{"compound": "Ag₅PBr₂", "space_group": "R-3m, No. 166", "method": "PBEsol", "ρ_calc [g/cm3]": 7.021, "mean nearest-neighbour distance [Å]": 2.634, "length of lattice vector a [Å]": 4.284, "unit-cell parameter c [Å]": 32.60, "⟨dNN⟩ (P site, 8-fold coordination) [Å]": 2.531}
{"compound": "Cd₃S₂Se", "space_group": "P-3m1, No. 164", "method": "PBE+D3(BJ)", "ρ_calc [g/cm3]": 6.369, "mean nearest-neighbour distance [Å]": 2.741, "length of lattice vector a [Å]": 3.894, "unit-cell parameter c [Å]": 9.536, "⟨dNN⟩ (Cd site, 2-fold coordination) [Å]": 2.730}